Simulation summary

a collision-limit estimate on CCSD(T)//PBE0-D3(BJ) gives the gas-phase reaction Si(OMe)3(OSiH3) → Si(OMe)2(OSiH3) + OMe (remark: not checked against measurements) a log10 of an upper bound on the high-pressure rate constant in s⁻¹ (200 °C) of -38.4, a log10 of an upper bound on the high-pressure rate constant in s⁻¹ (300 °C) of -28.2 and a log10 of an upper bound on the high-pressure rate constant in s⁻¹ (400 °C) of -21.1.
DD-r2SCAN predicts that substitutional Sn on the Hf site (Sn_{Hf}) in monoclinic hafnium oxide [P2₁/c] (lowest-energy configuration for each charge state) (remark: not checked against measurements) has a relaxation volume (charge -2, Fermi level at the valence band top) of 16.9 Å³, a relaxation volume (charge -2, Fermi level at the conduction band bottom) of 14.4 Å³, a slope of the formation energy with tensile biaxial strain in the (001) plane (charge -2, Fermi level at the valence band top) of -284 meV/% and a slope of the formation energy with tensile strain under uniaxial stress along [100] (charge -2, Fermi level at the valence band top) of -183 meV/%.
scalar-relativistic r2SCAN gives an isolated La⁰–Tl⁰ atom pair (lowest electronic state found, interaction energy divided by the bare nuclear Coulomb repulsion) (remark: not checked against measurements) a screening function (0.9 Å apart) of 0.00794, a screening function (1 Å apart) of 0.00557 and a screening function (1.1 Å apart) of 0.00393.
HISS gives substitutional Se on the N site (Se_{N}) in β-silicon nitride (at the N site with 3 Si neighbors (average distance 1.73 Å), spin moment 0 μB in the +1 charge state and 1 μB in the 0 charge state, with the +1 charge state in a metastable structure) (remark: one charge is never the lowest (negative U); one vibration describes it poorly; from an extrapolated curve; such barriers missed their lab check, and real ones can be far lower) a classical capture barrier from the configuration-coordinate curves (electron capture at charge +1) of 0.00 eV, a Marcus capture barrier (electron capture at charge +1) of 0.01 eV and a Marcus capture barrier (hole capture at charge 0) of 0.45 eV.
r2SCAN on r2SCAN+rVV10 geometries predicts that an N atom (in C5H15N2Si; bonded to 2 C and Si; accepting an H bond from O) of the adsorbed product of the step O-H* + SiMe2(NMe2)2 → O-SiMe(NMe2)2* + CH4 on amorphous SiO2 with 4.1 OH per nm² (coverage 0.69 per nm²) (remark: one small patch, and a learned potential made the glass; the surface is metastable, as it has a lower form; the product may have lower forms) has a Bader charge of N (ground state) of -1.50 e, a Bader charge of N (with the core hole, counting its charge) of -1.31 e and an adsorbate's gain of Bader electrons with the core hole (which overstates the charge transfer) of 0.12.
ωB97X-D3(BJ) predicts that the addition WOF₄(g) + SiH₄(g) → WH(SiH₃O)F₄(g) has a reaction entropy at 298 K and 1 bar of -110.1 J/(mol K) and a zero-point contribution to the reaction enthalpy of 7.3 kJ/mol.
scalar-relativistic ωB97M-V gives an isolated Mg⁰–Ge⁰ atom pair (state: lowest found, energy reference: free atoms) (remark: not checked against measurements) an interaction energy (1.1 Å apart) of 42.51 eV, an interaction energy (1.2 Å apart) of 29.45 eV, an interaction energy (1.3 Å apart) of 20.89 eV, an interaction energy (1.4 Å apart) of 15.03 eV, an interaction energy (1.5 Å apart) of 10.64 eV and an interaction energy (1.6 Å apart) of 7.352 eV.
B2GP-PLYP-D3(BJ)//ωB97X-D3(BJ) gives the gas-phase dissociative electron attachment e⁻ + Mo(NtBu)2H2 → Mo(NtBu)H2 + NtBu⁻ (remark: not checked against measurements; the double hybrid and the other functionals disagree) a thermochemical threshold energy at 0 K of 5.47 eV.
ωB97M-V//ωB97X-D3(BJ) predicts that gaseous GaH2(OSiMe3) (name: dihydrido(trimethylsiloxo)gallium) has a Ga 4p share of the extra electron's orbital in the relaxed anion of 64 %, a Ga 4s share of the extra electron's orbital in the relaxed anion of 16 %, a H 1s share of the extra electron's orbital in the relaxed anion of 11 %, a O 2p share of the extra electron's orbital in the relaxed anion of 5 %, a share of the extra electron's orbital in the relaxed anion that lies outside the free atoms' occupied shells of 4 % and a root-mean-square radius of the extra electron's orbital in the relaxed anion of 2.0 Å.
r2SCAN on r2SCAN+rVV10 geometries gives a Zn atom (bonded to 2 C) of gaseous diethylzinc (ZnEt2) (isolated molecule) a Bader charge of Zn (ground state) of 0.75 e and a Bader charge of Zn (with the core hole, counting its charge) of 1.30 e.
RPBE + harmonic transition-state theory on rescaled rev-vdW-DF2 geometries and vibrations predicts that inward diffusion of H at the Si-terminated tetragonal MoSi2(112) surface (1.2 H atoms/nm², from its most stable site up to 2.15 Å deep to that 2.15 to 4.3 Å deep, no tunneling) (remark: not checked against measurements) has a log10 of the rate constant in s⁻¹ (200 °C) of 10.1, a log10 of the rate constant in s⁻¹ (300 °C) of 10.7 and a log10 of the rate constant in s⁻¹ (400 °C) of 11.0.
ωB97X-D3(BJ) gives gaseous AsCl2(OtBu)⁺ (doublet, cation of: (tert-butoxy)dichloroarsine) (remark: the ion is at best metastable) a highest Hirshfeld spin population on one Cl atom of 0.18 and a Hirshfeld spin population on the tert-butoxo ligand of 0.23.
optB88-vdW//rev-vdW-DF2 gives Hacac adsorbed on Si-terminated PtSi(011) (axes b < a < c) (Hacac: acetylacetone (enol)) (remark: the same calculation in rev-vdW-DF2 missed its lab check) an adsorption energy (negative if bound) of -2.07 eV and a formation energy (against CH4(g), H2O(g) and H2(g)) of 3.16 eV.
rev-vdW-DF2//r2SCAN+rVV10 predicts that HCl adsorbed on OH-terminated amorphous InGaZnO₄ (6.9 OH nm⁻²) (molecular adsorption, coverage 0.86 nm⁻²) (remark: not checked against measurements; one small patch, and a learned potential made the glass; the surface is metastable, as it has a lower form; at best metastable, as a reacted form is lower in r2SCAN+rVV10) has an adsorption energy (negative if bound) of -0.23 eV.
LAK on r2SCAN geometries gives a Ga atom (neighbours O at 1.79, 1.86 and 1.86 Å; nearest metal Zn at 2.55 Å; 1.63 Å from the defect) with the most spin in its sphere at an O vacancy (charge +1; the missing O was bonded to 1 Ga and 2 Zn; nearest metals Ga at 1.6 Å, Zn at 1.7 Å, Zn at 2.6 Å, Ga at 3.0 Å and Zn at 3.7 Å) in amorphous oxide with a metal composition of In:Ga:Zn = 1:3:6 (remark: a learned potential made the glass; this form is never the stable one in HSE06) a net s spin on the atom (in its PAW sphere) of 0.052 electrons, a net p spin on the atom (in its PAW sphere) of 0.095 electrons and a net d spin on the atom (in its PAW sphere) of 0.014 electrons.
r2SCAN+rVV10 gives the previously adsorbate-free (10-10) face of GaN loaded with 4.1 HF per square nanometer (periodic surface cell, 0.99 nm² in area) (remark: from a provisional projection) a mean ICOHP of the intact back bonds to N before the modification (surface Ga bonded to 1 F of the added atoms) of -6.69 eV and a mean ICOHP of the intact back bonds to N after the modification (surface Ga bonded to 1 F of the added atoms) of -5.61 eV.
r2SCAN on r2SCAN+rVV10 geometries predicts that the reaction Si-O + HCl → Si-Cl + H-O of one molecule with one Si-O bond in amorphous SiO2 with one OH group to six Si (modelled as Si36O75H6) (at one 1.64 Å bond picked for a low transition state, with the attacked Si bonded to 4 O, and the leaving O to 2 Si at an angle of 125° to the bond) (remark: barely checked against measurements; the glass is a bond-switching model; probably about 0.2 eV too low, to judge by coupled cluster on molecules; the highest of 2 saddles; a higher saddle may lie on the way) has a transition-state energy (relative to the free gas and the empty glass) of 0.89 eV and an activation barrier (from the molecule's lowest state beside the bond) of 1.08 eV.
GGA-PBEsol predicts that η-MgZn₂ [P6₃/mmc] (r2SCAN-optimized geometry) has a ballistic conductance per area (across the (0001) plane) of 0.486 ×10¹⁵ S/m², a ballistic conductance per area (across the (10-10) plane) of 0.509 ×10¹⁵ S/m², a ballistic conductance per area (across the (11-20) plane) of 0.522 ×10¹⁵ S/m² and a ballistic conductance per area (across the (10-11) plane) of 0.519 ×10¹⁵ S/m².
r2SCAN+rVV10 predicts that a free-standing (101) slab of polar orthorhombic (Pca21) ZrO₂ with 8 cation layers (polarization along c, HF adsorbed on both sides, 3 per side per 37 Å² surface cell) (remark: not checked against measurements; it may have no barrier to the lower form; only metastable) has a spacing between cation layers 7 and 8 (counted from the polarization's positive face) of 1.814 Å.
ωB97X-D3(BJ) predicts that gaseous Bi(NH2)3⁻ (doublet, anion of: triamidobismuth) (remark: the ion is at best metastable) has a zero-point energy of 1.999 eV.
transition-state theory with Eckart tunneling on r2SCAN-D4//ωB97X-D3(BJ) predicts that the protonolysis reaction RhCl₃(g) + HCOOH(g) → Rh(HCOO)Cl₂(g) + HCl(g) (remark: the same calculation in ωB97M-V missed its lab check on rates; a ground state's spin is unsure; needs a change of spin, so may be far slower; overstated, as the saddle lies below the reactants) has a log10 of the rate constant in cm³ molecule⁻¹ s⁻¹ (100 °C, singlet path, high-pressure limit) of -11.2, a log10 of the rate constant in cm³ molecule⁻¹ s⁻¹ (200 °C, singlet path, high-pressure limit) of -11.9, a log10 of the rate constant in cm³ molecule⁻¹ s⁻¹ (300 °C, singlet path, high-pressure limit) of -12.3 and a log10 of the rate constant in cm³ molecule⁻¹ s⁻¹ (400 °C, singlet path, high-pressure limit) of -12.6.
r2SCAN meta-GGA gives interstitial Ru in WSi2 [I4/mmm] (remark: not checked against measurements; may not be converged with the cell's size) a solution energy (against bulk Ru) of 5.49 eV.
LAK on r2SCAN geometries predicts that an In atom (neighbours O at 2.02, 2.05, 2.14, 2.25, 2.43 and 2.46 Å; nearest metal Ga at 3.09 Å; 3.33 Å from the defect) at interstitial H (charge 0; as H on metal; nearest metals Zn at 1.7 Å, Zn at 1.9 Å, Zn at 2.7 Å, In at 3.0 Å and Zn at 3.1 Å) in amorphous oxide with a metal composition of In:Ga:Zn = 3:1:2 (remark: a learned potential made the glass; the structure isn't a minimum in HSE06; the isotropic part lacks core polarization; this form is never the stable one in HSE06) has an isotropic ¹¹⁵In hyperfine coupling of -25.1 MHz, a principal ¹¹⁵In hyperfine value (smallest in size) of -24.4 MHz, a principal ¹¹⁵In hyperfine value (middle in size) of -25.2 MHz and a principal ¹¹⁵In hyperfine value (largest in size) of -25.7 MHz.
RPBE//rev-vdW-DF2 predicts that CH₂NH* dissociation to CH₂N* + H* at the (10-15) surface of ruthenium (remark: not checked against measurements) has a reaction energy (each species adsorbed separately) of 0.05 eV.
r2SCAN with HSE06 band edges predicts that substitutional Ga on the Be site (Ga_{Be}) in wurtzite beryllium oxide (remark: the host's gap may be too narrow; this method missed its lab check) has a transition level above valence band (+1/-1) of 7.08 eV and a transition level below conduction band (+1/-1) of 2.49 eV.
ωB97M-V//ωB97X-D3(BJ) gives gaseous Mo(CF3)Cl5 (name: pentachloro(trifluoromethyl)molybdenum) a change in the cation's energy on relaxing from the neutral's geometry (the cation is rearranged) of -3.48 eV and a change in the anion's energy on relaxing from the neutral's geometry of -0.30 eV.
r2SCAN with HSE06 band edges gives substitutional Zr on the B site (Zr_{B}) in zinc-blende boron arsenide (remark: a further charge may be stable; this method missed its lab check) a highest stable charge of 1 e and a lowest stable charge of 0.00 e.
a collision-limit estimate on ωB97M(2)//PBE0-D3(BJ) predicts that the gas-phase reaction Ru(EtCp)Et(CO)2 → Ru(EtCp)(CO)2 + Et (remark: not checked against measurements) has a log10 of an upper bound on the high-pressure rate constant in s⁻¹ (200 °C) of -5.4, a log10 of an upper bound on the high-pressure rate constant in s⁻¹ (300 °C) of -0.9 and a log10 of an upper bound on the high-pressure rate constant in s⁻¹ (400 °C) of 2.3.
RPBE predicts that a 2-atom Ta cluster on Ti(0001) (lowest form found, unreacted with the surface) (remark: the same calculation in r2SCAN+rVV10 missed its lab check; the slab's magnetism may be an artefact) has a binding energy per atom against isolated adatoms (positive if bound) of 0.47 eV, an energy to detach one atom as an isolated adatom of 0.94 eV, an energy per atom relative to the bulk metal of 1.49 eV and a binding energy per atom against free atoms (positive if bound) of 5.99 eV.
r2SCAN meta-GGA predicts that the Cl-O pair (Cl_{O}–Oᵢ) in alpha-alumina (charge state +1) (remark: such values missed their lab check) has an initial-state O 1s binding-energy shift from the perfect crystal (one atom 1.4 Å from the defect's centre) of 1.82 eV, an initial-state O 1s binding-energy shift from the perfect crystal (one atom 1.7 Å from the defect's centre) of 2.49 eV, an initial-state O 1s binding-energy shift from the perfect crystal (one atom 2.2 Å from the defect's centre) of 0.46 eV, an initial-state O 1s binding-energy shift from the perfect crystal (one atom 2.3 Å from the defect's centre) of 0.45 eV, an initial-state O 1s binding-energy shift from the perfect crystal (one atom 2.5 Å from the defect's centre) of 0.36 eV and an initial-state O 1s binding-energy shift from the perfect crystal (one atom 2.8 Å from the defect's centre) of 0.86 eV.
r2SCAN meta-GGA gives a surplus Li atom in BPSG with three B and two P atoms per 14 Si atoms (q = +1, average of the lowest-energy sites of the cells) (remark: this method missed its lab check; the glass is a bond-switching model) a distance from Li to its nearest atom of 1.86 Å.
rev-vdW-DF2 gives Rh(EtCp)(cod) adsorbed on Rh(111) (cod: 1,5-cyclooctadiene) (remark: this method missed its lab check on binding energies) a harmonic free energy of adsorption at 10 Pa (200 °C) of -0.23 eV, a harmonic free energy of adsorption at 10 Pa (300 °C) of 0.05 eV and a harmonic free energy of adsorption at 10 Pa (400 °C) of 0.32 eV.